| formula | symmetry | system | method | remark | result |
|---|---|---|---|---|---|
| SrPdCuZn | R3m | - | PET-OMat-S (machine-learned potential) | - | cell volume per atom 22.0 Å³/atom |
| Pb2AlNbO6 | Fm-3m | under uniaxial strain of -1.2% in the [110] direction | GLLB-SC | - | directionally averaged hole effective mass (harmonic mean) 0.510 m0 |
| body-centered cubic Mo | - | under uniaxial strain of +1.2% in the [001] direction | r²SCAN | - | electronic density of states near the Fermi level (within about 0.2 eV) 0.572 states/eV per atom; average band velocity magnitude at E_F 8.317 10⁵ m/s; elastic strain energy 3.009 meV atom⁻¹; σ_uniaxial (tensile > 0) 5.034 GPa |
| SrAg2SiTe3Se | P1 | - | HSE12 | - | theoretical E_gap 0.71 eV |
| MgSnS3 | C2/c | - | r2SCAN0 | - | theoretical E_g^dir 3.078 eV |
| ordered Al0.25Ga0.75P0.25As0.5Sb0.25 | P1 | - | GGA-PBEsol | doubtful | effective mass of electrons 0.07 m0 |
| Ni8Si | I4/mmm | - | HSEsol | - | net spin moment 0.59 Bohr magnetons per atom |
| KO2I | C2/c | - | MACE-MPA-0 (machine-learned potential) | - | cell volume per atom 22.6 Å³/atom |
| Nb3W4Mo | P4/mmm | under uniaxial strain of -3% in the [110] direction | vdW-DF-C09 | - | electronic density of states near the Fermi level (within about 0.2 eV) 0.481 states/eV per atom |
| V3NbAl2N2 | P3m1 | +1.5% (11-20) biaxial strain | r²SCAN | - | ε_zz (z normal to the (11-20) plane) -0.967 % |
| Au2CdGeTe4 | Amm2 | - | LDA | - | electronic density of states near the Fermi level (within about 0.4 eV) 0.457 states/eV per atom |
| Hf3Pt | Pm-3n | - | HSE | - | bulk modulus B_0 150 GPa |